TM predicts that YCr2SiP (I4mm) (remark: not the ground state) has a computed band gap Eg of 0.00 eV.
HSE06 predicts that ordered Zn0.5Hg0.5Se (P3m1) has a V/N of 26.3 Å^3/atom.
DD-r2SCANH+SOC predicts that GeBi4STe6 (P-3m1) (remark: doubtful: the gap is so narrow that the bands may be crossed or inverted) has a computed band gap Eg of 0.06 eV.
r2SCAN0 predicts that Nb2TaAsSb2 (Imm2) has a V/N of 19.6 Å^3/atom.